Computed values

orthorhombic InAu3(001) surface (Pmmn)
functional: PBEsol
vacuum work function: 4.94 eV

hcp elemental silver(20-21) surface
functional: r2SCAN
vacuum work function: 4.28 eV
measured: Ag (Fm-3m): work function = 4.7 eV (photoelectric)

monoclinic Al3FeMn2(11-2) surface (C2/m)
functional: r2SCAN
vacuum work function: 4.63 eV

RuIn3 (P42/mnm), (111) surface
functional: r2SCAN
vacuum work function: 4.06 eV

hexagonal pentaniobium trisilicide(10-12) surface (P63/mcm)
functional: r2SCAN
vacuum work function: 4.26 eV

tetragonal Al2ZnHf(111) surface (P4/mmm)
functional: r2SCAN
vacuum work function: 4.53 eV

orthorhombic IrMg6(110) surface (Cmcm)
functional: r2SCAN
vacuum work function: 3.54 eV

hexagonal Sn3Zr5B(10-10) surface (P63/mcm)
functional: r2SCAN
vacuum work function: 4.33 eV